Computed values

1. Cd2FeGaO5 in Cc, monoclinic: PBE+U magnetic moment 0.00 Bohr magnetons per atom
2. CeCo2Ge2 in I4/mmm, tetragonal: GGA-PBEsol magnetic moment 0.14 Bohr magnetons per atom
3. Cu2CdSnO4 in P-3m1, trigonal: HSEsol magnetic moment 0.07 Bohr magnetons per atom
4. L12 Ni3Ge in Pm-3m, cubic, on the lattice of Ni3Si: GGA-PBE magnetic moment 0.00 Bohr magnetons per atom
5. CoFe2O4 in Fd-3m: LAK magnetic moment 1.14 Bohr magnetons per atom [experimental value: saturation moment per atom 0.529 μB (spinel)]
6. VHf2S6, two-dimensional (2D) nanosheet: GGA-PBEsol magnetic moment 0.11 Bohr magnetons per atom
7. Nb4TiC2N3 in P-6m2, hexagonal: rSCAN magnetic moment 0.02 Bohr magnetons per atom
8. WTiV2O8 in P2/m, monoclinic, at 4 GPa: GGA-PBE magnetic moment 0.28 Bohr magnetons per atom
9. MoPI in P-6m2, hexagonal: r²SCAN magnetic moment 0.32 Bohr magnetons per atom
10. NaLaVO4 in I4mm, tetragonal: GGA-PBE magnetic moment 0.11 Bohr magnetons per atom
11. Fe2PtPd in Pmmm, orthorhombic, on the lattice of Fe2PtNi: r²SCAN magnetic moment 1.66 Bohr magnetons per atom
12. Ni2SiO4 in Fd-3m, cubic: AM05 magnetic moment 0.57 Bohr magnetons per atom
13. Ca2LaFeO6 in R-3, rhombohedral, -3.6% biaxial strain in the (0001) plane, other dimensions held: PBE+U magnetic moment 0.30 Bohr magnetons per atom
14. Fe in I4/mmm, tetragonal, +2.25% shear strain between [110] and [001]: GGA-PBE magnetic moment 0.00 Bohr magnetons per atom [experimental value: Fe (bct, I4/mmm): saturation moment per atom 2.2 μB (40 K, 0.8 nm film on MgO(001), Au capped, polarised neutron reflection)]
15. Mn2Fe3 in Fmmm: GGA-PBEsol magnetic moment 1.55 Bohr magnetons per atom
16. CaCo2PAs in I4mm, tetragonal: TPSS magnetic moment 0.23 Bohr magnetons per atom